{"formula": "clean GaN(10-10)", "case": "ordered monolayer of the phosphonic acid C10H6F17O3P (R-PO(OH)2 → RPO3H* + H*, R = 1H,1H,2H,2H-perfluorodecyl, H* on a surface anion)", "xc": "rev-vdW-DF2", "remark": "this kind of calculation missed its lab check; at one density or more, protons moved, so the layer isn't quite the equation's product", "most stable coverage by energy per molecule (among 2.03, 2.43 and 3.04) [molecules/nm²]": 3.04}
{"formula": "uncoated beta-Mo₂N(001)", "case": "ordered monolayer of the thiol C8H18S (R-SH → RS* + ½ H2, R = octyl)", "xc": "BEEF-vdW on rev-vdW-DF2 geometries", "remark": "this kind of calculation missed its lab check; r2SCAN+rVV10's magnetism here may be an artefact", "grafting density that minimizes the energy per molecule (candidates 3.69 and 5.54) [molecules/nm²]": 3.69}
{"formula": "bare (111)-oriented nickel surface", "case": "ordered monolayer of the phosphonic acid C11H25O3P (R-PO(OH)2 → RPO3H* + ½ H2, R = undecyl)", "xc": "BEEF-vdW on rev-vdW-DF2 geometries", "remark": "this kind of calculation missed its lab check", "most stable coverage by energy per molecule (among 3.21, 3.85 and 4.81) [molecules/nm²]": 4.81}
{"formula": "unpassivated (110) face of rutile-structured TiO₂", "case": "ordered monolayer of the phosphonic acid C18H39O3P (R-PO(OH)2 → RPO3H* + H*, R = octadecyl, H* on a surface anion)", "xc": "r²SCAN+rVV10 on rev-vdW-DF2 geometries", "remark": "this kind of calculation missed its lab check; sensitive to the slab's thickness; at one density or more, not every molecule is bonded to the surface; at one density or more, protons moved, so the layer isn't quite the equation's product", "most stable coverage by energy per molecule (among 2.61, 3.49 and 5.23) [molecules/nm²]": 2.61}
{"formula": "bare (111)-oriented platinum surface", "case": "ordered monolayer of the thiol C7H8S (R-SH → RS* + ½ H2, R = benzyl)", "xc": "r²SCAN+rVV10 on rev-vdW-DF2 geometries", "remark": "this kind of calculation missed its lab check", "most stable coverage by energy per molecule (among 3.75, 4.28 and 5) [molecules/nm²]": 3.75}
{"formula": "bare (111)-oriented iridium surface", "case": "ordered monolayer of the phosphonic acid C18H39O3P (R-PO(OH)2 → RPO3* + H2, R = octadecyl)", "xc": "rev-vdW-DF2", "remark": "this kind of calculation missed its lab check", "most stable coverage by energy per molecule (among 3.93, 4.49 and 5.24) [molecules/nm²]": 4.49}
{"formula": "H–Ge(111) (one H on each surface Ge)", "case": "ordered monolayer of the alkyne C6H10 (Ge-H* + R-C≡CH → Ge-CH=CHR*, R = butyl)", "xc": "BEEF-vdW on rev-vdW-DF2 geometries", "remark": "this kind of calculation missed its lab check", "grafting density that minimizes the energy per molecule (candidates 3.61 and 4.81) [molecules/nm²]": 4.81}
{"formula": "bare (111)-oriented copper surface", "case": "ordered monolayer of the carboxylic acid C8H8O2 (R-COOH → RCOO* + ½ H2, R = benzyl)", "xc": "BEEF-vdW on rev-vdW-DF2 geometries", "remark": "this kind of calculation missed its lab check", "most stable coverage by energy per molecule (among 3.64, 4.55 and 5.21) [molecules/nm²]": 4.55}
{"formula": "bare (111)-oriented silver surface", "case": "ordered monolayer of the carboxylic acid C12H25NO2 (R-COOH → RCOO* + ½ H2, R = 11-aminoundecyl)", "xc": "BEEF-vdW on rev-vdW-DF2 geometries", "remark": "this kind of calculation missed its lab check", "most stable coverage by energy per molecule (among 3.97, 4.63 and 5.56) [molecules/nm²]": 4.63}
{"formula": "bare Al(111)", "case": "ordered monolayer of the phosphonic acid C2H7O3P (R-PO(OH)2 → RPO3H* + ½ H2, R = ethyl)", "xc": "BEEF-vdW on rev-vdW-DF2 geometries", "remark": "this kind of calculation missed its lab check", "most stable coverage by energy per molecule (among 3.63, 4.15 and 4.84) [molecules/nm²]": 3.63}
{"formula": "bare (111)-oriented gold surface", "case": "ordered monolayer of the sulfonic acid C18H38O3S (R-SO3H → RSO3* + ½ H2, R = octadecyl)", "xc": "r²SCAN+rVV10 on rev-vdW-DF2 geometries", "remark": "this kind of calculation missed its lab check; without the herringbone reconstruction", "most stable coverage by energy per molecule (among 3.43, 3.92 and 4.58) [molecules/nm²]": 4.58}
{"formula": "bare RuAl(110)", "case": "ordered monolayer of the alkyne C8H6 (R-C≡CH → RCC* + ½ H2, R = phenyl)", "xc": "optB88-vdW on rev-vdW-DF2 geometries", "remark": "this kind of calculation missed its lab check; r2SCAN+rVV10's magnetism here may be an artefact", "grafting density that minimizes the energy per molecule (candidates 3.19 and 3.99) [molecules/nm²]": 3.99}